Compound, Space group, Case, Method, Remark, Calculated band gap Eg [eV], lab value
RuAsSe, P2₁/c, "(001) slab, slab thickness = 14.1 Å", HISS, -, 0.0, -
PtAg₃, Pm-3m, "(311) slab, slab thickness = 7.3 Å", HSE03, -, 0.0, -
HfMn2Al4, I4/mmm, -, DFT (PBEsol), -, 0.0, -
Na₂Li₂PbSb₂, R-3m, "(0001) slab, slab thickness = 8.4 Å", TASK, -, 1.6, -
CaFeO₂Cl, C2/m, "(100) slab, slab thickness = 9.4 Å", HSE03, not the ground state, 1.9, -
ScPd2Sn, P63/mmc, "(10-10) surface, 3.9 Å film", DFT (PBEsol), -, 0.0, "bulk ScPd2Sn (BiF3 type, Fm-3m): band gap = 0 eV (a metal, no gap)"
AgCu₅Zn₄, P4/mmm, "(101) slab, slab thickness = 8.6 Å", DFT (PBEsol), -, 0.0, -
In₄GaP₄Sb, Imm2, "(010) slab, slab thickness = 4.2 Å", HISS+SOC, -, 1.5, -
wolframite-type GaNbO₄, -, "(010) slab, slab thickness = 11.1 Å", HISS+SOC, -, 5.2, -
ScSCl, Pmmn, "two-dimensional crystal, 2 ML", HSE06+D3, -, 3.2, -
Cu₂InGaSe₂Te₂, C2, "(100) slab, slab thickness = 14.7 Å", DFT (r2SCAN), -, 1.1, -
Pt₅PdCu₆, P2/m, "(001) slab, slab thickness = 6.5 Å", r²SCAN+D3(BJ)-ATM, -, 0.0, -
Mn₂ZrGe₂, -, "film with its surfaces parallel to the (100) planes, approximately 8 Å thick, indexed in the ordered unit cell, with Fe on the outermost Mn sites", hybrid DFT (HSE06), -, 0.0, -
MoGaO₄, I4₁md, "(110) slab, slab thickness = 6.9 Å", hybrid DFT (HSE06), -, 1.1, -
PtAu₂, P-3m1, "(11-20) slab, slab thickness = 7.1 Å", DFT (PBEsol), -, 0.0, -
LuIrAl, P-62m, -, hybrid DFT (HSE06), -, 0.0, -
Pt₃TeS₄Se, R3, "two-dimensional crystal, 2 ML", rMS-RPBEl, -, 0.7, -
Hf2TiN2, C2/m, -, r²SCAN-L, -, 0.0, -
Ti₃TaMo₈, Immm, "(001) slab, slab thickness = 4.8 Å", SG4, -, 0.0, -
Ti3Ir2Pt, -, "(101) film, about 11 Å thick ({301} on the underlying tetragonal axes), with Rh for the outermost Ir", hybrid DFT (HSE06), -, 0.0, -
Zr₅Ag, P4/mmm, -, HISS, -, 0.0, -
LaAgZn₂, Fm-3m, "(110) slab, slab thickness = 4.8 Å", r²SCAN+SOC, -, 0.0, -
ScPt5Zn4, P4/mmm, "(110) surface, 4.1 Å film", hybrid DFT (HSE06), -, 0.0, -
Ag₅Al, P-62m, -, HSEsol, -, 0.0, -